PET-MAD-S 1.6 (machine-learned potential) predicts that La$_{2}$ScInN$_{4}$ in P4/mmm has a ΔE$_{f}$ of -1.1 eV/atom.